Within PBE0-D3(BJ) on r²SCAN+rVV10 geometries, the reaction Si-H + H2 → Si-H + H2 of one molecule with one Si-H bond in non-crystalline SiCN hydrogenated to 39 at.% H (cell formula Si₃₆N₂₂C₂₈H₅₄) (at one 1.46 Å Si–H bond selected for a low product energy, attacked Si coordinated by 1 H and 3 N, leaving H by 1 Si) (remark: the glass is a bond-switching model) is found to have a calculated Γ-point band gap of the cell before the molecule is introduced of 5.67 eV, a calculated reactant-state energy gap of the cell at the Gamma point (molecule alongside) of 5.67 eV, a calculated band gap Eg at Γ for the transition structure of 4.82 eV and a calculated Eg(Γ) of the product cell of 5.65 eV.